First-principles data

With DFT (PBE), we obtain for zinc(II) oxide (ZnO) in P63mc a m_h* (harmonic average over directions) of 0.372 m_e. In experiments on ZnO (wurtzite, P63mc), the hole mass is 0.59 m_e.
Calculations on Mg4GeSiO8 in P3m1 (-1.6% uniaxial strain along [0001]) with WC yield a m_h* (harmonic average over directions) of 3.426 m_e.
With DFT (PBEsol), we obtain for the yttrium aluminum nitride YAlN2 in P3m1 ((0001) plane strained biaxially by -2.4%) a m_h* (harmonic average over directions) of 1.272 m_e, an energy relative to the unstrained structure of 9.696 meV per atom and a mean in-plane stress (negative in compression) of -4.663 GPa.
Calculations on cubic SrTiO3 in Pm-3m (+1% uniaxial strain along [001]) with DFT (PBE) (remark: doubtful) yield a m_h* (harmonic average over directions) of 1.207 m_e.
With DFT (PBEsol), we obtain for RbCsGe2Cl6 in Pm (+0.8% [100] uniaxial strain) (remark: doubtful) a m_h* (harmonic average over directions) of 2.215 m_e.
Calculations on Hf2GeSiO8 in I-4m2 (on the lattice of Hf2SnSiO8) with DFT (PBE) yield a m_h* (harmonic average over directions) of 2.485 m_e.
With DFT (PBEsol), we obtain for Al2Ga6P7As in P3m1 a m_h* (harmonic average over directions) of 0.321 m_e.
Calculations on W2SSe3 in P3m1 (-1.5% [1-100] uniaxial strain) with PBE+D3(BJ) yield a m_h* (harmonic average over directions) of 0.817 m_e, an energy relative to the unstrained structure of 2.923 meV per atom and a uniaxial stress (tension positive) of -3.211 GPa.
Calculations on the cadmium mercury zinc sulfide CdHgZn2S4 in P3m1 (pressurized to 6 GPa) with DFT (PBE) yield a m_h* (harmonic average over directions) of 0.351 m_e.
Calculations on LiBaLaTeO6 in F-43m with DFT (PBE) (remark: doubtful) yield a m_h* (harmonic average over directions) of 1.275 m_e.
With DFT (PBEsol), we obtain for the cadmium zinc tin oxide Cd3ZnSn2O8 in Pm a m_h* (harmonic average over directions) of 2.598 m_e.
Calculations on the gallium indium nitride Ga5InN6 in P3m1 ((0001) plane strained biaxially by +1%) with PBE+D3 yield a m_h* (harmonic average over directions) of 0.533 m_e.
With DFT-LDA, we obtain for the sodium zinc telluride Na2Zn3Te4 in P-43m ((111) plane strained biaxially by -0.5%) a m_h* (harmonic average over directions) of 0.231 m_e, an energy relative to the unstrained structure of 0.176 meV per atom and a mean in-plane stress (negative in compression) of -0.167 GPa.
With PBE+D3(BJ), we obtain for SrBiCuO3 in Cmcm a m_h* (harmonic average over directions) of 1.114 m_e.
Calculations on the tin tungsten oxide SnWO5 in Pmn21 ([001] axis strained by -3.6%, remaining dimensions unchanged) with DFT (PBE) yield a m_h* (harmonic average over directions) of 3.058 m_e.
Calculations on the scandium aluminum indium oxide ScAlIn2O6 in R3 (-4.5% [0001] uniaxial strain) with DFT (PBE) (remark: doubtful) yield a m_h* (harmonic average over directions) of 3.095 m_e.